DFT results

When Y2MnNi3Ge4 [C222] is calculated with PBEsol+DMFT, the theoretical band gap E_g is 0.00 eV.